At the r2SCAN+rVV10 with HSE06 band edges level, Pca21 HfO2(110) on P21/c La2SiO5(10-1) shows a hole barrier from the film into the substrate of -0.02 eV and an electron barrier from the substrate into the film of -0.22 eV.
According to r2SCAN, the cadmium/germanium(110) interface has a γ_int of 0.64 J m⁻².
At the r2SCAN+rVV10 level, hafnium diselenide (0001) covered by aluminum(111) shows a shortest film–substrate distance of 2.95 Å and an interface dipole potential step ΔV of -0.92 eV.
According to r2SCAN with HSE06 band edges, TiB on 3C-SiC(110) (remark: this method failed its lab check) has an electron barrier height of -0.03 eV and a hole barrier height of 2.25 eV.
As measured, Cd on Si has a Schottky barrier for electrons of 0.78 eV (n-type Si, electrochemically deposited polycrystalline metal, I-V). At the r2SCAN+rVV10 with HSE06 band edges level, the cadmium(0001)/silicon(111) interface (remark: this method failed a lab check: a barrier's change between two metals on one substrate) shows an electron barrier height of 0.76 eV and a hole barrier height of 0.35 eV.
At the r2SCAN level, crystalline TaWN2 on amorphous Al2O3 (remark: a learned potential made the glass; this method failed its lab check) shows a Φm,eff of 4.983 eV.
According to r2SCAN, the largely disordered AlMg–a-ZrO2 interface, interfacial oxygen 4.5 nm⁻² (remark: a learned potential made the glass) has a work function of the separated electrode of 3.790 eV.
According to r2SCAN with HSE06 band edges, the crystalline V3YN4–a-ZrO2 interface (remark: a learned potential made the glass; doubtful) has a hole barrier height of 4.203 eV.
At the r2SCAN+rVV10 with HSE06 band edges level, strontium(001)/BaO-terminated barium zirconate (001) (cubic perovskite structure) shows an electron barrier height of 0.15 eV.
According to r2SCAN with HSE06 band edges, the thulium/aluminum antimonide (110) interface (remark: this method failed a lab check: a barrier's change between two contacts on one III–V crystal; this method failed a lab check: a barrier's change between two nitrides or other such compounds on Si or Ge; 4f levels left out) has an electron barrier height of 0.73 eV and a hole barrier height of 0.84 eV.
At the r2SCAN+rVV10 with HSE06 band edges level, C2/m TaSb2(20-1) on I41/amd ZrSiO4(110) (remark: this method failed a lab check: a barrier's change between two metals on one substrate) shows an electron barrier height of 1.91 eV and a hole barrier height of 4.58 eV.
At the r2SCAN+rVV10 level, tungsten diselenide (0001) covered by vanadium aluminum carbide (0001) (remark: this method failed a lab check: work of separation) shows a W_sep of 1.51 J m⁻².
At the r2SCAN level, the largely disordered BaY–a-Al2O3 interface, interfacial oxygen 2 nm⁻² (remark: a learned potential made the glass) shows a work function of the separated electrode of 2.629 eV and an unrelaxed work of adhesion of 3.114 J m⁻².
At the r2SCAN+rVV10 with HSE06 band edges level, the rhombohedral copper aluminum oxide (01-12)/titanium cobalt antimonide (110) interface shows a hole barrier from the film into the substrate of -1.63 eV and an electron barrier from the substrate into the film of 0.46 eV.
At the r2SCAN level, Zr3Y on amorphous Al2O3 (remark: a learned potential made the glass; this method failed a lab check: effective work function on HfO₂) shows a Φm,eff of 3.597 eV.
At the r2SCAN+rVV10 level, V3Ge(100) covered by Ti4O5(001) shows a W_sep of 3.08 J m⁻², a shortest film–substrate distance of 1.97 Å and a ΔΦ (film relative to the substrate) of -1.60 eV.
At the r2SCAN level, TaB on InP(110) shows a γ_int of 1.89 J m⁻².
According to r2SCAN+rVV10, CuAu(101)/scandium oxide (110) (bixbyite structure) (remark: this method failed a lab check: a work of adhesion's change between two substrates) has a W_sep of 1.10 J m⁻², a min(W_sep, 2γ_metal) of 1.10 J m⁻² and a wetting angle of 102 °.
According to r2SCAN, B in place of Si at the interface of NiSi2(111) on Si(111), type A (1.95×10¹⁴ per cm²) (remark: a lone dopant may differ; an idealized interface; this method failed its lab check) has an energy change on moving the impurity from the main interface site to a substitutional site in the silicon interior of 0.25 eV, an energy change on moving the solute from the main interface site to a substitutional site in the 6th Si atomic layer of 0.20 eV, a ΔE (substituting for Si in Si atomic layer 3, relative to the main interface site) of 0.14 eV, an energy difference ΔE (substitutional site in the 2nd Si atomic plane minus main interfacial site) of 0.00 eV, a site energy w.r.t. the main interface site (substitutional, 1st Si atomic layer) of 0.01 eV and an energy on the Si site in the first atomic layer of NiSi2 relative to the main interface site of 0.65 eV.
According to r2SCAN+rVV10, rhombohedral indium monoselenide (0001) covered by copper germanide (100) has a shortest film–substrate distance of 2.57 Å and an interface dipole potential step ΔV of 0.37 eV.
At the r2SCAN+rVV10 with dielectric-dependent hybrid r2SCAN band edges level, the lead sulfide (111)/hexagonal cadmium sulfide (0001)A interface (remark: this method missed its lab check) shows a hole barrier from the film into the substrate of 1.95 eV and an electron barrier from the substrate into the film of -0.25 eV.
According to r2SCAN with HSE06 band edges, the scandium monosilicide/cadmium sulfide (000-1) interface (remark: this method failed a lab check: a barrier's change between two contacts on one III–V crystal; this method failed a lab check: a barrier's change between two nitrides or other such compounds on Si or Ge) has an electron barrier height of 0.04 eV and a hole barrier height of 2.13 eV.
According to r2SCAN+rVV10, aluminum phosphide (111)A covered by AlTi4N3(0001) has a shortest film–substrate distance of 2.48 Å and an interface dipole potential step ΔV of 1.12 eV.
According to r2SCAN+rVV10 with HSE06 band edges, W0.25Mo0.75S2/molybdenum disulfide bilayer (remark: this method failed a lab check: barrier for holes) has a hole barrier from the bottom layer into the top layer of -0.092 eV.